DFT results

## Fe4C (Pm-3m, #221), with the lattice vectors of Fe4N
DFT-PBE results
magnetic moment: 1.62 μB/atom

## GdIn3 (Pm-3m, #221)
LDA+U results
magnetic moment: 1.78 μB/atom

## Cd3MnTe4 (Pmm2), +1.5% biaxial strain in the (001) plane
r2SCAN+rVV10 results
magnetic moment: 0.00 μB/atom

## Cs2CuCr3F12 (R-3m)
PBE+U results
magnetic moment: 0.50 μB/atom